First-principles data

* wurtzite BeO [P63mc], Si on O's site: HSE06 (remark: this charge state isn't settled) displacement of the Si atom from the lattice site (charge +6) 1.59 Å